Q: What does ωB97X-D3(BJ) give for gaseous SnMe3Cl⁺ (doublet, cation of: chlorotrimethyltin)?
A: The maximum C-Sn-Cl angle is 112 degrees.